Computed values

Calculations on titanium solute at the Σ7 CSL symmetric tilt boundary (321)[1̄11] in fcc iridium (substituting for Ir 2.0 Å from the boundary plane, one solute atom per 0.83 nm²) with DFT (r2SCAN) (remark: this method missed its lab check) yield a segregation energy relative to a substitutional site in bulk Ir (negative = favorable segregation) of -0.03 eV.